Within r2SCAN+rVV10, cubic Cu3NbSe4 (100) covered by orthorhombic Ir2Si (100) (remark: this method failed a lab check: work of separation) is found to have a work of interfacial separation of 1.69 J/m^2.

Within r2SCAN+rVV10 with HSE06 band edges, tetragonal SrHCl (001) grown on hexagonal MoS2 (0001) is found to have a valence band step from the substrate to the film of -1.36 eV and a conduction band step from the substrate to the film of 2.24 eV.